compound  symmetry  theory  volume [A^3/atom]
ZnAlAsSe  Pmn21  r2SCAN+rVV10  22.6
Na3C4S  P3m1  r2SCAN+rVV10  19.4